DFT results

Q: What does r²SCAN give for a $\mathrm{Ag_{Au}}^{×}$ center in InAgAu (I4mm) (27-site supercell)?
A: The mean outward shift of the defect site's first shell of neighbours is 0.005 Å and the largest shift of a host atom is 0.057 Å.

Task: estimate the r²SCAN result for a $\mathrm{Va_{N}}^{×}$ center (site 1 of 4) in AlScY$_{6}$N$_{8}$ (P2/m) (32-site supercell).
Answer: mean outward shift of the defect site's first shell of neighbours 0.105 Å and largest shift of a host atom 0.293 Å

Q: What does r²SCAN give for a neutral Mo vacancy in Ti6MoCu (I4/mmm) (32-atom cell)?
A: The mean outward shift of the defect site's first shell of neighbours is -0.099 Å and the largest shift of a host atom is 0.143 Å.

Q: What does r²SCAN give for a neutral Ba vacancy in BaPtIn5 (P4/mmm) (28-atom cell)?
A: The mean outward shift of the defect site's first shell of neighbours is -0.211 Å and the largest shift of a host atom is 0.344 Å.